compound; space group; case; theory; remark; surface energy per unit area [J m-2]
AgSe2; Pa-3; (210) surface; r2SCAN+rVV10; -; 0.55
WThGe2; Pnma, #62; (203) face; r2SCAN+rVV10; -; 1.49
RhLaS3; Pnma, #62; (112) face; DFT-r2SCAN; -; 0.91
MoTaB3; Cmcm, #63; (131) face; DFT-r2SCAN; -; 2.23
BaPb2S3O12; P1, #1; (010) face; DFT-r2SCAN; perhaps lowered by a distortion; 0.44
PdZr4Si; P4/mcc, #124; (110) face; DFT-r2SCAN; -; 1.96
Ga2Ti6O; Fm-3m, #225; (100) face; DFT-r2SCAN; may be polar; 1.94
Au3Hf; Pmmn, #59; (011) face; DFT-r2SCAN; -; 1.27
V5GeSi2; Fmmm, #69; (115) face; DFT-r2SCAN; -; 2.41
CaGdZn4; Imm2; (010) surface; DFT-r2SCAN; -; 1.08
Al2AuCuO4; P-6m2, #187; (20-21) face; DFT-r2SCAN; may be polar; 1.29
Ge2Te2S; Cmc21, #36; (130) face; r2SCAN+rVV10; -; 0.31